Simulation summary

crystal	symmetry	case	theory	remark	result
underdense amorphous InGaZnO4 of density 5.53 g/cm³	-	O atom (neighbours Ga at 1.85 Å (which has 4 O), Zn at 2.00 Å (4 O), In at 2.06 Å (4 O); 2.88 Å from the defect) at interstitial H (charge -1; as H on metal; nearest metals Zn at 1.7 Å, In at 1.9 Å, Ga at 3.1 Å, Ga at 3.4 Å and Zn at 3.4 Å)	HSE06 ΔSCF on r²SCAN geometries	not checked against measurements; a learned potential made the glass; usually not the lowest form at this charge; without the cell's charged background, about 0.2 eV higher per unit of positive charge	core-level O 1s binding-energy shift (relative to its element's mean in the defect-free film) -0.53 eV
GaN(10-10), with one OH on each top Ga and one H on each top N	-	band of the bend of NH bonded to three Ga (the lower in wavenumber of 2 such; 2 modes per cell), 1.0 nm² cell	r²SCAN+rVV10	not checked against measurements	infrared intensity (per cell, field normal to the surface) 0.1 km/mol
thermally driven molybdenum ALD on (110)-oriented Mo with (η5-C5H5)Mo(CO)3H, O2 and CH3OH dosed in that order	-	doses: 10 Pa for 2 s then 100 Pa for 10 s then 100 Pa for 10 s, with 5 s purges	a mean-field microkinetic model on r²SCAN+rVV10//rev-vdW-DF2 (worse than guessing on published processes)	this model missed its lab check; the model has no sink for the precursor's carbon, so any that stays limits growth; saturation is unsure, as dense layers rebuild the surface	lowest temperature of the ALD window (scanned from 50 to 400 °C) 325 °C
amorphous Si3N4 film surface with NH2 and NH site densities of 4.3 and 4.3 nm⁻², respectively	-	reaction [C4H10O3Si]H* + HfCl4 → [C4H10O3Si]HfCl3* + HCl at a full inhibitor layer of butyltrihydroxysilane (bound by Si(nBu)(OH)3 + NH2* → SiC4H11O3* + NH3; 3.4 per nm²), less one molecule per cell,, 1.16 nm² cell	r²SCAN+rVV10	not checked against measurements; its edge-sharing tetrahedra may be unusually reactive; one patch of a glass that a learned potential made; the reference layer relaxed to a lower form; the slab has a lower form	reaction energy (from the separated reactants to the adsorbed products) -0.87 eV; reaction energy (from the separated reactants to the separated products) -0.49 eV
a free-standing (011) film of 8 cation layers cut from polar orthorhombic (Pca21) HfO2	-	polar axis c, with 2 × (OH⁻ added on the positive face and H⁺ added on the negative face) per 37 Å² cell	r²SCAN+rVV10	not checked against measurements; includes the effect of the field from its faces' net charge; it may have no barrier to the lower form; only metastable	excess stress per face along the cell's 5.22 Å edge (positive if tensile) -1.88 N/m; excess stress per face perpendicular to the cell's 5.22 Å edge (positive if tensile) 4.12 N/m; magnitude of the shear excess stress per face along the cell's 5.22 Å edge 0.17 N/m
cobalt disilicide (CoSi2)	Fm-3m	Ar on the Si site	DFT (PBEsol)	not checked against measurements	formation energy relative to that of Ar's most stable site (extreme Co-rich limit, where a native defect costs no energy) 0.06 eV; formation energy relative to that of Ar's most stable site (extreme Si-rich limit, where a native defect costs no energy) 1.34 eV; formation energy relative to that of Ar's most stable site (chemical potentials midway between their two extremes) 0.70 eV
elemental silicon (Si)	Fd-3m	Si-site Sb at a perfect (undissociated) screw dislocation, Burgers vector 1/2⟨110⟩, line along ⟨110⟩, core structure: glide set, reconstructed with a double period, one defect per 15.4 Å of line	r2SCAN meta-GGA	this method missed its lab check	binding energy to the dislocation (positive if they attract, Fermi level 0.21 eV above the valence band) 0.28 eV; binding energy to the dislocation (positive if they attract, Fermi level 0.57 eV above the valence band) 0.28 eV
α-cristobalite SiO2(101) with a single-silanol density of 4.9 nm⁻²	-	band of the twist of CH2 bonded to C and N (mixed with the wag of CH2 bonded to C and N; the higher in wavenumber of 2 such; 2 modes per cell) at the reacting site after the step O-H* + Hf(NEtMe)4 → O-Hf(NEtMe)3* + HNEtMe, 1.6 nm² cell	rev-vdW-DF2	such values missed their lab check in r2SCAN+rVV10; the product may have lower forms	harmonic wavenumber (intensity-weighted mean) 1287 cm-1
aqueous-phase deprotonation [Cr(NH3)(H2O)5]³⁺ → [Cr(NH3)(OH)(H2O)4]²⁺ + H⁺	-	-	ωB97M-V/C-PCM//B3LYP-D4 with no outer waters and a literature proton hydration energy	the same calculation in ωB97M-V/SMD missed its lab check	pKa at 25 °C -10.5
cyclo[C(CHCH2)CHCHCHCH]/IrSi(011), Si-terminated (axes b < a < c)	-	-	optB88-vdW//rev-vdW-DF2	the same calculation in rev-vdW-DF2 missed its lab check	formation energy (against CH4(g) and H2(g)) 6.76 eV
bare Si0.5Ge0.5(100) in the p(2×2) buckled-dimer reconstruction	-	GeCl4 adsorbed, 1.22 nm² cell	HSE06-D3(BJ)//r²SCAN+rVV10	not checked against measurements; one random arrangement of the alloy	molecular adsorption energy (negative if bound) -0.68 eV
clean ruthenium (0001) surface	-	reaction HfCl4 → HfCl3* + Cl* at a full inhibitor layer of pivalic acid (bound by tBuCOOH → C5H9O2* + ½ H2; 3.8 per nm²), less one molecule per cell,, 1.57 nm² cell	rev-vdW-DF2//r²SCAN+rVV10	not checked against measurements; the inhibitors move aside, over an unknown barrier; the top may be a constrained point on the way into the layer	transition-state energy (relative to the separated reactants) 0.27 eV; shift of the transition-state energy by the inhibitor (inhibited less uninhibited surface, each at its best site) 2.60 eV